First-principles data

With r²SCAN+rVV10, we obtain for SrPdO₃ (No. 62) a bulk modulus B0 of 132 GPa.

Calculations on NdP₂ (No. 14) with DFT-r2SCAN yield a bulk modulus B0 of 82 GPa.

With DFT-r2SCAN, we obtain for LiPd₂Sn (No. 225) a bulk modulus B0 of 120 GPa.

With r²SCAN+rVV10, we obtain for GdFeSb₁₇As₅S₃₆ (No. 1) a bulk modulus B0 of 23 GPa.

Calculations on Co₈Ir₁₅Zn₉ (No. 156) with DFT-r2SCAN yield a bulk modulus B0 of 246 GPa.

With DFT-r2SCAN, we obtain for HfCoCuSn (No. 216) a bulk modulus B0 of 151 GPa.

Calculations on D022 WNi₃ with DFT-r2SCAN yield a bulk modulus B0 of 274 GPa.

With DFT-PBEsol, we obtain for orthorhombic antiperovskite Ba₃GeO a bulk modulus B0 of 41 GPa.